Computed values

DFT (r2SCAN) gives the (001) surface of RbNaMgO2 (C2/c) (9.3 Å film) a γ$_{surf}$ of 0.8 J/m2.
N12 gives the Hg$_3$Zn$_2$Te$_5$(11$\bar{2}$0) surface (No. 160) (9.0-Å-thick slab) (remark: doubtful: it includes the strain energy of another functional's geometry) a γ$_{surf}$ of 0.1 J/m2.
DFT-LDA gives the Cs$_2$NaTiF$_6$(110) surface (No. 225) (12.3-Å-thick slab) (remark: doubtful: it includes the strain energy of another functional's geometry) a γ$_{surf}$ of 0.5 J/m2.
DFT (PBEsol) gives the Ti$_3$PdNi$_2$(101) surface (No. 123) (10.8-Å-thick slab) a γ$_{surf}$ of 2.3 J/m2.
HSEsol gives the WInO$_4$(010) surface (No. 65) (14.1-Å-thick slab) (remark: doubtful: it includes the strain energy of another functional's geometry) a γ$_{surf}$ of 0.9 J/m2.
hybrid DFT (HSE06) predicts that the HfZrBi(110) surface (No. 107) (7.9-Å-thick slab) (remark: doubtful: it includes the strain energy of another functional's geometry) has a γ$_{surf}$ of 1.3 J/m2.
r2SCAN+SOC gives the (010) surface of Cs2AuCuSe2 (C2/m) (5.4 Å film) (remark: doubtful: it includes the strain energy of another functional's geometry) a γ$_{surf}$ of 0.2 J/m2.
hybrid DFT (HSE06) gives the Sr$_2$BiF$_2$(101) surface (No. 139) (7.8-Å-thick slab) (remark: doubtful: it includes the strain energy of another functional's geometry) a γ$_{surf}$ of 0.6 J/m2.
OFR2 predicts that the (100) surface of MoRuGe4 (P21/m) (18.9 Å film) (remark: doubtful: it includes the strain energy of another functional's geometry) has a γ$_{surf}$ of 1.3 J/m2.
DFT (PBEsol) predicts that the GdP$_5$(001) surface (No. 11) (5.2-Å-thick slab) (remark: doubtful: the cells may differ in a second way, such as a distortion that only some of them made, so their differences needn't come from the stated change) has a γ$_{surf}$ of 1.0 J/m2.
DFT-LDA predicts that the LaRuSn$_3$(100) surface (No. 107) (4.7-Å-thick slab) (remark: doubtful: it includes the strain energy of another functional's geometry) has a γ$_{surf}$ of 1.1 J/m2.
DFT (PBEsol) predicts that the (110) surface of MgY5Sc4 (P4/mmm) (7.3 Å film) has a γ$_{surf}$ of 1.1 J/m2.
WC predicts that the LaPdGa$_2$Si(100) surface (No. 44) (12.5-Å-thick slab) (remark: doubtful: it includes the strain energy of another functional's geometry) has a γ$_{surf}$ of 1.3 J/m2.
HISS gives the ScO(11$\bar{2}$0) surface (No. 166) (9.8-Å-thick slab) (remark: doubtful: it includes the strain energy of another functional's geometry) a γ$_{surf}$ of 1.2 J/m2.
r2SCAN+D3(BJ) predicts that the CaTiF$_6$(001) surface (No. 225) (12.3-Å-thick slab) has a γ$_{surf}$ of 0.4 J/m2.
r2SCAN+SOC gives the Hf$_8$Sn(101) surface (No. 139) (7.8-Å-thick slab) (remark: doubtful: it includes the strain energy of another functional's geometry) a γ$_{surf}$ of 2.1 J/m2.
HISS+SOC predicts that the SrAgAl$_2$Si(100) surface (No. 44) (8.4-Å-thick slab) (remark: doubtful: it includes the strain energy of another functional's geometry) has a γ$_{surf}$ of 1.1 J/m2.
HISS predicts that the Co$_4$PdAl$_5$(110) surface (No. 123) (4.0-Å-thick slab) (remark: doubtful: it includes the strain energy of another functional's geometry) has a γ$_{surf}$ of 2.4 J/m2.
hybrid DFT (HSE06) predicts that the ZrNiGe(001) surface (No. 129) (12.8-Å-thick slab) (remark: doubtful: it includes the strain energy of another functional's geometry) has a γ$_{surf}$ of 1.5 J/m2.
PET-OMat-S (machine-learned potential) gives the In$_2$MnTeO$_8$(100) surface (No. 65) (9.9-Å-thick slab) a γ$_{surf}$ of 1.4 J/m2.
DFT (r2SCAN) predicts that the MgV$_4$AlC$_2$(11$\bar{2}$0) surface (No. 187) (4.4-Å-thick slab) has a γ$_{surf}$ of 2.5 J/m2.
PET-OMat-S (machine-learned potential) predicts that the Pt$_3$AuSb$_8$(0001) surface (No. 148) (3.8-Å-thick slab) has a γ$_{surf}$ of 0.5 J/m2.
DFT (r2SCAN) gives the tetragonal scheelite LuNbO$_4$(001) surface (8.1-Å-thick slab) a γ$_{surf}$ of 1.0 J/m2.
TM predicts that the TiPt$_5$(100) surface (No. 65) (7.7-Å-thick slab) (remark: doubtful: it includes the strain energy of another functional's geometry) has a γ$_{surf}$ of 2.7 J/m2.
HSE03 gives the (110) surface of Ba2AuP (Fm-3m) (13.8 Å film) (remark: doubtful: it includes the strain energy of another functional's geometry) a γ$_{surf}$ of 0.5 J/m2.
LAK gives the Ag$_2$ClBr(010) surface (No. 42) (5.9-Å-thick slab) (remark: doubtful: it includes the strain energy of another functional's geometry) a γ$_{surf}$ of 0.2 J/m2.
DFT (PBEsol) predicts that the Ra$_2$TeF$_2$(100) surface (No. 139) (6.6-Å-thick slab) has a γ$_{surf}$ of 0.8 J/m2.
DFT (PBEsol) predicts that the LaCoC$_2$(110) surface (No. 38) (11.8-Å-thick slab) has a γ$_{surf}$ of 1.5 J/m2.
HISS gives the (110) surface of Zr2MnRh (P4/mmm) (11.3 Å film) (remark: doubtful: it includes the strain energy of another functional's geometry) a γ$_{surf}$ of 1.4 J/m2.
hybrid DFT (HSE06) gives the ZnSn$_4$(110) surface (No. 68) (11.3-Å-thick slab) (remark: doubtful: it includes the strain energy of another functional's geometry) a γ$_{surf}$ of 0.3 J/m2.
DFT-LDA predicts that the (10-11) surface of Ir2Ni3 (R-3m) (4.5 Å film) (remark: doubtful: it includes the strain energy of another functional's geometry) has a γ$_{surf}$ of 3.5 J/m2.
TM gives the (110) surface of MgZrPdAg (F-43m) (4.6 Å film) (remark: doubtful: it includes the strain energy of another functional's geometry) a γ$_{surf}$ of 1.6 J/m2.